Simulation summary

[DFT (r2SCAN)] AuInTi (P63/mmc): Drude plasma energy ħΩ_p = 3.03 eV, Fermi velocity v_F (rms) = 4.03 ×10⁵ m/s, resistivity–mean free path product (ρλ) = 22.6 ×10⁻¹⁶ Ω m², lowest free-carrier plasma energy = 2.62 eV, largest principal plasma frequency = 3.72 eV, electrical resistivity times electron mean free path (ρ·λ) for transport along the best axis = 16.2 ×10⁻¹⁶ Ω m²
[r2SCAN+U] O7Ti4 (C2/m): ΔE_hull = 43 meV/atom, mass density = 3.61 g/cm3; vs expt.: O7Ti4 (room-temperature triclinic, P-1): density 4.32 g/cm³ (298 K, X-ray density)
[r2SCAN+rVV10] I6In2KRb3 (C2/m): d_NN(In–I) = 3.50 Å, d_NN(K–I) = 3.50 Å, d_NN(Rb–I) = 3.61 Å
[DFT (r2SCAN)] GeO3RbTl (P-1): hole effective mass at 12° from [110] = 1.8 m₀, hole effective mass at 10° from [1−10] = 4.9 m₀, hole effective mass at 6° from the c* axis = 21 m₀
[DFT (r2SCAN)] Ti5V7 (P-3m1): avg. Bader vol. (Ti) = 12.9 Å3, avg. Bader vol. (V) = 17.2 Å3
[r2SCAN+rVV10] CdH2O2 (P-3m1): avg. Bader vol. (Cd) = 14.7 Å3, avg. Bader vol. (O) = 14.6 Å3, avg. Bader vol. (H) = 2.3 Å3
[DFT (r2SCAN)] Fe4TiV (F-43m): site-projected magnetic moment of Ti = -0.97 μ_B, site-projected magnetic moment of V = -2.16 μ_B, site-projected magnetic moment of Fe = 2.42 μ_B
[DFT (r2SCAN)] Y2ScAuC (P4/mmm): avg. Bader vol. (Y) = 16.2 Å3, avg. Bader vol. (Sc) = 12.5 Å3, avg. Bader vol. (Au) = 42.1 Å3, avg. Bader vol. (C) = 18.4 Å3